clean Pt(111) surface after uptake of 30.0 H atoms/nm², removal of one surface atom as PtH3(g), 0.80 nm² cell | rev-vdW-DF2//r2SCAN+rVV10 (remark: not checked against measurements; a rebuilt layer, which a real surface needn't reach; an upper bound) | removal energy (at the easiest site found, with any ligands taken from the surface): 3.63 eV